Simulation summary

In2AsP subjected to a strain of −1%
functional: VASP (mBJ)
log10 of the direct electron-electron-hole Auger recombination coefficient: -30.48 cm⁶/s
log10 of the direct hhe Auger coefficient: -28.98 cm⁶/s
energy of the lowest X or L valley above the Γ valley: 0.804 eV